{"compound": "amorphous oxide of In and Zn in the atomic ratio 2:1", "system": "O atom (neighbours Zn at 2.02 Å (which has 4 O), In at 2.15 Å (6 O), Zn at 2.16 Å (4 O), In at 2.26 Å (6 O); 3.03 Å from the defect) at interstitial H (charge -1; as H on metal; nearest metals Zn at 1.6 Å, Zn at 2.2 Å, Zn at 2.7 Å, In at 2.8 Å and Zn at 3.0 Å)", "method": "LAK on r2SCAN geometries", "remark": "such values missed their lab check; a learned potential made the glass; usually not the lowest form at this charge; includes a lasting rearrangement of the glass", "quadrupole coupling C_Q of ¹⁷O [MHz]": 3.44, "field-gradient asymmetry η": 0.44}
{"compound": "amorphous Ga2O3", "system": "O atom (bonded to 3 Ga; to 4 Ga without the defect; 2.87 Å from the defect) at an O vacancy with one H 2.9 Å away (charge -1; as H on metal; the missing O was bonded to 3 Ga; the metals nearest to the vacant site are Ga at 1.3 Å, Ga at 1.6 Å, Ga at 2.6 Å, Ga at 3.5 Å and Ga at 3.5 Å)", "method": "LAK on r2SCAN geometries", "remark": "such values missed their lab check; a learned potential made the glass; metals trap two of the electrons", "quadrupole coupling C_Q of ¹⁷O [MHz]": 4.58}
{"compound": "amorphous oxide of In and Ga in the atomic ratio 1:5", "system": "O atom (bonded to 1 In and 2 Ga; 3.22 Å from the defect) at an O vacancy (charge +2; the missing O was bonded to 3 Ga; nearest metals Ga at 1.8 Å, Ga at 2.3 Å, Ga at 2.4 Å, Ga at 2.5 Å and In at 3.5 Å)", "method": "HSE06 on r2SCAN geometries", "remark": "such values missed their lab check; a learned potential made the glass", "quadrupole coupling C_Q of ¹⁷O [MHz]": 6.06}
{"compound": "amorphous phase of In-Ga-Zn-O with 3:2:1 cation stoichiometry", "system": "O atom (bonded to 2 In and 1 Ga; 3.01 Å from the defect) at an O vacancy (charge 0; the missing O was bonded to 2 In, 1 Ga and 1 Zn; nearest metals Zn at 1.5 Å, Ga at 1.7 Å, In at 2.2 Å, In at 2.7 Å and In at 3.2 Å)", "method": "HSE06 on r2SCAN geometries", "remark": "such values missed their lab check; a learned potential made the glass", "quadrupole coupling C_Q of ¹⁷O [MHz]": 3.12}
{"compound": "amorphous oxide of Ga and Zn in the atomic ratio 1:5", "system": "O atom (bonded to 1 Ga and 2 Zn; 3.50 Å from the defect) at an O vacancy with one H 2.3 Å away (charge -1; as H on metal; the missing O was bonded to 2 Ga and 1 Zn; the metals nearest to the vacant site are Ga at 1.6 Å, Ga at 1.8 Å, Zn at 2.5 Å, Zn at 2.9 Å and Zn at 3.3 Å)", "method": "LAK on r2SCAN geometries", "remark": "such values missed their lab check; a learned potential made the glass; metals trap two of the electrons, and in HSE06 such forms are almost never as stable as charge +1", "quadrupole coupling C_Q of ¹⁷O [MHz]": 5.35}
{"compound": "amorphous oxide of In and Ga in the atomic ratio 2:1", "system": "O atom (bonded to 2 In and 1 Ga at 1.93 to 2.15 Å), defect-free, melt-quenched sample 8", "method": "r2SCAN with semicore states", "remark": "such values missed their lab check; a learned potential made the glass", "quadrupole coupling C_Q of ¹⁷O [MHz]": 3.78}
{"compound": "amorphous phase of In-Ga-Zn-O with 2:1:3 cation stoichiometry", "system": "O atom (bonded to 1 In, 1 Ga and 2 Zn; 2.90 Å from the defect) at interstitial H (charge -1; as H on metal; nearest metals Zn at 1.6 Å, Zn at 1.7 Å, Ga at 2.5 Å, Zn at 2.5 Å and Ga at 3.0 Å)", "method": "HSE06 on r2SCAN geometries", "remark": "such values missed their lab check; a learned potential made the glass; usually not the lowest form at this charge", "quadrupole coupling C_Q of ¹⁷O [MHz]": -3.01}
{"compound": "amorphous In-Ga oxide (In:Ga = 1:2)", "system": "O atom (bonded to 2 In and 1 Ga; 3.49 Å from the defect) at an O vacancy holding one H (charge +1; as H on metal; the missing O was bonded to 1 In and 2 Ga; nearest metals Ga at 1.9 Å, In at 2.3 Å, Ga at 2.5 Å, Ga at 2.8 Å and Ga at 3.5 Å)", "method": "HSE06 on r2SCAN geometries", "remark": "such values missed their lab check; a learned potential made the glass", "quadrupole coupling C_Q of ¹⁷O [MHz]": 5.03}
{"compound": "amorphous In-Ga-Zn oxide (In:Ga:Zn = 1:3:6)", "system": "O atom (bonded to 1 In, 1 Ga and 1 Zn; 3.20 Å from the defect) at interstitial H (charge +1; as a hydroxyl; nearest metals Ga at 2.5 Å, Zn at 2.6 Å, In at 3.0 Å, Zn at 3.0 Å and Zn at 3.1 Å)", "method": "LAK on r2SCAN geometries", "remark": "such values missed their lab check; a learned potential made the glass", "quadrupole coupling C_Q of ¹⁷O [MHz]": 5.14}
{"compound": "amorphous oxide of Ga and Zn in the atomic ratio 5:1", "system": "O atom (bonded to 2 Ga and 1 Zn; 3.82 Å from the defect) at interstitial H (charge +1; as a hydroxyl; nearest metals Ga at 2.5 Å, Ga at 2.5 Å, Ga at 2.8 Å, Zn at 3.1 Å and Zn at 3.3 Å)", "method": "HSE06 on r2SCAN geometries", "remark": "such values missed their lab check; a learned potential made the glass", "quadrupole coupling C_Q of ¹⁷O [MHz]": 3.82}
{"compound": "amorphous InGaZnO4 of low density (5.24 g/cm³)", "system": "O atom (bonded to 1 In and 2 Zn; 3.72 Å from the defect) at interstitial H (charge +1; as a hydroxyl; nearest metals Zn at 2.5 Å, Zn at 2.6 Å, Ga at 3.3 Å, Zn at 3.4 Å and In at 3.4 Å)", "method": "HSE06 on r2SCAN geometries", "remark": "such values missed their lab check; a learned potential made the glass; includes a lasting rearrangement of the glass", "quadrupole coupling C_Q of ¹⁷O [MHz]": 5.33}
{"compound": "amorphous phase of In-Ga-Zn-O with 1:4:1 cation stoichiometry", "system": "O atom (bonded to 2 Ga and 1 Zn; 3.56 Å from the defect) at interstitial H (charge +1; as a hydroxyl; nearest metals Zn at 2.5 Å, Ga at 2.5 Å, Ga at 2.6 Å, Zn at 2.6 Å and Ga at 2.7 Å)", "method": "LAK on r2SCAN geometries", "remark": "such values missed their lab check; a learned potential made the glass", "quadrupole coupling C_Q of ¹⁷O [MHz]": 6.07}
{"compound": "amorphous phase of In-Ga-Zn-O with 1:2:1 cation stoichiometry", "system": "O atom (bonded to 3 Ga; 2.66 Å from the defect) at an O vacancy (charge +2; the missing O was bonded to 1 In, 1 Ga and 1 Zn; nearest metals Ga at 1.9 Å, Zn at 2.1 Å, In at 3.0 Å, In at 3.1 Å and In at 3.4 Å)", "method": "LAK on r2SCAN geometries", "remark": "such values missed their lab check; a learned potential made the glass; the structure isn't a minimum in HSE06; includes a lasting rearrangement of the glass", "quadrupole coupling C_Q of ¹⁷O [MHz]": 6.00}
{"compound": "amorphous phase of In-Ga-Zn-O with 2:3:1 cation stoichiometry", "system": "O atom (bonded to 1 In, 2 Ga and 1 Zn; 3.04 Å from the defect) at an O vacancy holding one H (charge +1; as H on metal; the missing O was bonded to 1 In, 1 Ga and 2 Zn; nearest metals Zn at 1.9 Å, Zn at 2.0 Å, Ga at 2.1 Å, In at 2.4 Å and In at 3.3 Å)", "method": "LAK on r2SCAN geometries", "remark": "such values missed their lab check; a learned potential made the glass", "quadrupole coupling C_Q of ¹⁷O [MHz]": 2.51}
{"compound": "amorphous oxide of In and Zn in the atomic ratio 5:1", "system": "O atom (bonded to 4 In; 1.97 Å from the defect) at an O vacancy holding one H (charge +1; as H on metal; the missing O was bonded to 3 In and 1 Zn; nearest metals In at 1.8 Å, In at 2.0 Å, Zn at 2.2 Å, In at 2.4 Å and In at 3.4 Å)", "method": "LAK on r2SCAN geometries", "remark": "such values missed their lab check; a learned potential made the glass; includes a lasting rearrangement of the glass", "quadrupole coupling C_Q of ¹⁷O [MHz]": 2.40}
{"compound": "amorphous oxide of In and Ga in the atomic ratio 1:1", "system": "O atom (bonded to 3 In and 1 Ga at 1.86 to 2.35 Å), defect-free, melt-quenched sample 8", "method": "r2SCAN with semicore states", "remark": "such values missed their lab check; a learned potential made the glass; the sign means little, as η is near 1", "quadrupole coupling C_Q of ¹⁷O [MHz]": 2.03}
{"compound": "amorphous phase of In-Ga-Zn-O with 3:1:1 cation stoichiometry", "system": "O atom (bonded to 2 In and 1 Ga; 2.51 Å from the defect) at an O vacancy with one H 3.6 Å away (charge -1; as H on metal; the missing O was bonded to 3 In; the metals nearest to the vacant site are Ga at 1.7 Å, In at 1.7 Å, In at 2.3 Å, In at 3.1 Å and In at 3.1 Å)", "method": "HSE06 on r2SCAN geometries", "remark": "such values missed their lab check; a learned potential made the glass; it may ionize in a larger cell; metals trap two of the electrons, and in HSE06 such forms are almost never as stable as charge +1", "quadrupole coupling C_Q of ¹⁷O [MHz]": 4.70}
{"compound": "amorphous phase of In-Ga-Zn-O with 2:1:2 cation stoichiometry", "system": "O atom (bonded to 1 In, 1 Ga and 1 Zn; 2.91 Å from the defect) at interstitial H (charge -1; as H on metal; nearest metals Ga at 1.7 Å, In at 1.8 Å, Zn at 3.0 Å, In at 3.0 Å and Zn at 3.1 Å)", "method": "LAK on r2SCAN geometries", "remark": "such values missed their lab check; a learned potential made the glass; usually not the lowest form at this charge; includes a lasting rearrangement of the glass", "quadrupole coupling C_Q of ¹⁷O [MHz]": 5.11}
{"compound": "amorphous Ga-Zn oxide (Ga:Zn = 1:2)", "system": "O atom (bonded to 3 Zn; 1.72 Å from the defect) at interstitial H (charge +1; as a hydroxyl; nearest metals Ga at 2.4 Å, Zn at 2.4 Å, Zn at 2.5 Å, Zn at 2.9 Å and Zn at 3.0 Å)", "method": "r2SCAN", "remark": "such values missed their lab check; a learned potential made the glass; includes a lasting rearrangement of the glass", "quadrupole coupling C_Q of ¹⁷O [MHz]": 2.89, "field-gradient asymmetry η": 0.53}
{"compound": "amorphous In-Ga-Zn oxide (In:Ga:Zn = 2:1:1)", "system": "O atom (bonded to 3 In and 1 Ga; 3.36 Å from the defect) at interstitial H (charge -1; as a hydroxyl; nearest metals In at 2.4 Å, Ga at 2.5 Å, In at 2.8 Å, In at 2.8 Å and In at 3.2 Å)", "method": "LAK on r2SCAN geometries", "remark": "such values missed their lab check; a learned potential made the glass; it may ionize in a larger cell; metals trap two of the electrons, and in HSE06 such forms are almost never as stable as charge +1; includes a lasting rearrangement of the glass", "quadrupole coupling C_Q of ¹⁷O [MHz]": 1.93}
{"compound": "amorphous phase of In-Ga-Zn-O with 1:3:2 cation stoichiometry", "system": "O atom (bonded to 2 Ga and 1 Zn; 3.83 Å from the defect) at an O vacancy (charge 0; the missing O was bonded to 2 Ga and 1 Zn; nearest metals Ga at 1.5 Å, Ga at 1.6 Å, Zn at 1.9 Å, Ga at 3.5 Å and Zn at 3.5 Å)", "method": "r2SCAN", "remark": "such values missed their lab check; a learned potential made the glass", "quadrupole coupling C_Q of ¹⁷O [MHz]": -3.48, "field-gradient asymmetry η": 0.84}
{"compound": "amorphous phase of In-Ga-Zn-O with 1:1:4 cation stoichiometry", "system": "O atom (bonded to 4 Zn; 2.78 Å from the defect) at an O vacancy holding one H (charge -1; as H on metal; the missing O was bonded to 1 In, 1 Ga and 2 Zn; nearest metals Ga at 1.9 Å, Zn at 2.1 Å, In at 2.4 Å, Zn at 2.6 Å and In at 3.3 Å)", "method": "LAK on r2SCAN geometries", "remark": "such values missed their lab check; a learned potential made the glass; it may ionize in a larger cell; metals trap two of the electrons, and in HSE06 such forms are almost never as stable as charge +1", "quadrupole coupling C_Q of ¹⁷O [MHz]": 2.73}
{"compound": "amorphous Ga-Zn oxide (Ga:Zn = 2:1)", "system": "O atom (bonded to 2 Ga and 1 Zn; 3.32 Å from the defect) at interstitial H (charge -1; as H on metal; nearest metals Ga at 1.6 Å, Ga at 2.5 Å, Zn at 2.6 Å, Ga at 2.9 Å and Ga at 3.1 Å)", "method": "HSE06 on r2SCAN geometries", "remark": "such values missed their lab check; a learned potential made the glass; usually not the lowest form at this charge", "quadrupole coupling C_Q of ¹⁷O [MHz]": 5.71}
{"compound": "amorphous phase of In-Ga-Zn-O with 4:1:1 cation stoichiometry", "system": "O atom (bonded to 2 In, 1 Ga and 1 Zn at 1.84 to 2.30 Å), defect-free, melt-quenched sample 6", "method": "r2SCAN with semicore states", "remark": "such values missed their lab check; a learned potential made the glass", "quadrupole coupling C_Q of ¹⁷O [MHz]": -2.82}
{"compound": "amorphous Ga-Zn oxide (Ga:Zn = 1:1)", "system": "O atom (bonded to 2 Ga and 1 Zn; 3.32 Å from the defect) at an O vacancy holding two H (charge +2; as one H on metal and a hydroxyl; the missing O was bonded to 2 Ga and 1 Zn; nearest metals Ga at 1.9 Å, Ga at 1.9 Å, Ga at 3.5 Å, Zn at 3.8 Å and Ga at 3.8 Å)", "method": "HSE06 on r2SCAN geometries", "remark": "such values missed their lab check; a learned potential made the glass; includes a lasting rearrangement of the glass; the sign means little, as η is near 1", "quadrupole coupling C_Q of ¹⁷O [MHz]": -5.37}
{"compound": "non-crystalline In2O3", "system": "O atom (bonded to 3 In; 3.25 Å from the defect) at an O vacancy holding two H (charge 0; as two H on metals; the missing O was bonded to 3 In; nearest metals In at 2.2 Å, In at 2.3 Å, In at 2.4 Å, In at 3.2 Å and In at 3.2 Å)", "method": "LAK on r2SCAN geometries", "remark": "such values missed their lab check; a learned potential made the glass", "quadrupole coupling C_Q of ¹⁷O [MHz]": 5.66}
{"compound": "amorphous phase of In-Ga-Zn-O with 10:1:1 cation stoichiometry", "system": "O atom (bonded to 3 In at 2.03 to 2.16 Å), defect-free, melt-quenched sample 6", "method": "LAK on r2SCAN geometries", "remark": "such values missed their lab check; a learned potential made the glass", "quadrupole coupling C_Q of ¹⁷O [MHz]": 3.94}
{"compound": "amorphous phase of In-Ga-Zn-O with 5:1:6 cation stoichiometry", "system": "O atom (bonded to 1 In, 1 Ga and 1 Zn; 2.08 Å from the defect) at interstitial H (charge -1; as a hydroxyl; nearest metals In at 2.7 Å, Zn at 2.7 Å, Ga at 2.8 Å, Zn at 2.8 Å and Zn at 3.3 Å)", "method": "LAK on r2SCAN geometries", "remark": "such values missed their lab check; a learned potential made the glass; it may ionize in a larger cell; metals trap two of the electrons, and in HSE06 such forms are almost never as stable as charge +1", "quadrupole coupling C_Q of ¹⁷O [MHz]": 3.96}
{"compound": "amorphous oxide of In and Zn in the atomic ratio 1:5", "system": "O atom (bonded to 4 Zn; 2.53 Å from the defect) at interstitial H (charge -1; as H on metal; nearest metals Zn at 1.6 Å, Zn at 1.6 Å, Zn at 2.6 Å, Zn at 2.7 Å and Zn at 2.9 Å)", "method": "r2SCAN", "remark": "such values missed their lab check; a learned potential made the glass; the structure isn't a minimum in HSE06; usually not the lowest form at this charge; includes a lasting rearrangement of the glass", "quadrupole coupling C_Q of ¹⁷O [MHz]": 2.63, "field-gradient asymmetry η": 0.31}